Computed values

Mo₄AsP₇ in P3m1 by hybrid DFT (HSE06) (remark: doubtful: it includes the strain energy of another functional's geometry) -> energy of mixing from MoAs2 and MoP2 in the P-6m2 structure 8.505 meV/atom